First-principles data

CaZnOTe (P63mc) by MACE-MPA-0 (machine-learned potential) → average volume per atom 22 Å^3/atom